{"compound": "CdSn4O5", "space_group": "I-4m2, No. 119", "method": "LDA", "N(E) within ~0.2 eV of EF [states/eV per atom]": 0.234}
{"compound": "barium carbonate (BaCO3)", "space_group": "Ama2, No. 40", "method": "GGA-PBEsol", "wavenumber of the lowest-lying optical phonon at the Brillouin zone centre (negative if imaginary) [cm-1]": 35.04}
{"compound": "Ca3Si5", "space_group": "P-62m, No. 189", "method": "PET-OMAD-S (machine-learned potential)", "formation enthalpy [eV atom⁻¹]": -0.45}
{"compound": "AgCuGa2", "space_group": "I-4m2, No. 119", "method": "r²SCAN", "crystal density [g/cm3]": 8.451, "average nearest-neighbour interatomic distance [Å]": 2.769, "a [Å]": 3.916, "cell parameter along the c axis [Å]": 7.967, "mean distance between the gallium site and the 12 closest atoms [Å]": 2.785}
{"compound": "BeMg2ZnSeTe3", "space_group": "Amm2", "method": "PET-MAD-S 1.6 (machine-learned potential)", "volume [A^3/atom]": 27.8}
{"compound": "AgZn2InSe4", "space_group": "I-42m", "method": "HSE", "theoretical direct gap Eg,dir [eV]": 1.482, "direction-averaged hole mass mh (harmonic mean) [m₀]": 0.278}
{"compound": "Ba4Po3S", "space_group": "Pm-3m, No. 221", "method": "GGA-PBEsol", "elastic stiffness constant C44 [GPa]": 11.11, "Poisson's ratio (Voigt–Reuss–Hill average)": 0.263, "longitudinal wave velocity of the polycrystalline aggregate [km s⁻¹]": 3.017, "vt (polycrystal) [km s⁻¹]": 1.711, "θD from elastic constants [K]": 163.5}
{"compound": "Ta10VCr", "space_group": "C2/m, No. 12", "method": "vdW-DF3-opt1", "N(E) within ~0.4 eV of EF [states/eV per atom]": 1.291}
{"compound": "lead sulfide (PbS)", "space_group": "P2_1/m, No. 11", "system": "pressurized to 1.5 GPa", "measured": "PbS (cubic, Fm-3m) at ambient pressure: density 7.5 g/cm³", "method": "r²SCAN", "a [Å]": 5.832, "lattice constant b [Å]": 3.965, "cell parameter along the c axis [Å]": 9.885, "crystal density [g/cm3]": 6.954, "average nearest-neighbour interatomic distance [Å]": 2.719}
{"compound": "BaMgCu", "space_group": "P4/nmm, No. 129", "method": "GGA-PBEsol", "volume [A^3/atom]": 28.3}
{"compound": "K2NiF4-type Sr2VO4", "system": "+1% equibiaxial strain in (001)", "method": "optB88-vdW", "total magnetic moment per atom [μB per atom]": 0.12}
{"compound": "Mg2NiAu3", "space_group": "R-3m, No. 166", "method": "GGA-PBEsol", "bulk elastic modulus [GPa]": 121}